DFT results

According to r2SCAN+rVV10, Janus monolayer SnGeS2 of SnS type with Ge–S in the top sublayer and Sn–S in the bottom sublayer (concerted switching of the whole cell at fixed lattice vectors, s the path length through all atomic coordinates) (remark: not checked against measurements) has an armchair-direction polar displacement of the metals at reaction coordinate s = 0.18 Å of 0.49 angstrom, an armchair-direction polar displacement of the metals at reaction coordinate s = 0.38 Å of 0.35 angstrom, an armchair-direction polar displacement of the metals at reaction coordinate s = 0.67 Å of 0.15 angstrom, an armchair-direction polar displacement of the metals at reaction coordinate s = 0.82 Å of 0.08 angstrom, an armchair-direction polar displacement of the metals at reaction coordinate s = 1.05 Å of 0.00 angstrom and an armchair-direction polar displacement of the metals at reaction coordinate s = 1.27 Å of -0.14 angstrom.